First-principles data

Q: What does BEEF-vdW give for Ag1 Cu1 Hg1 Sn1 Te4 [I4̄] (+2.25% biaxial strain in (001), no Poisson relaxation)?
A: The energy relative to the unstrained structure is 7.950 meV per atom and the average in-plane normal stress (+ tensile, − compressive) is 1.604 GPa.

Q: What does DFT-r2SCAN give for F6 Hf1 In1 Na1 [P312] (+3% (101̄0) biaxial strain)?
A: The energy relative to the unstrained structure is 1.700 meV per atom and the average in-plane normal stress (+ tensile, − compressive) is 0.763 GPa.

Q: What does PET-OMat-S (machine-learned potential) give for RuCo2Ni [Cm] (+4.5% biaxial strain in the (010) plane, other dimensions held)?
A: The energy relative to the unstrained structure is 57.01 meV per atom and the average in-plane normal stress (+ tensile, − compressive) is 16.28 GPa.

Task: estimate the PET-OMat-S (machine-learned potential) result for BaSi7P10 [P1] (-0.8% biaxial strain in the (001) plane).
Answer: energy relative to the unstrained structure 1.097 meV per atom and average in-plane normal stress (+ tensile, − compressive) -1.067 GPa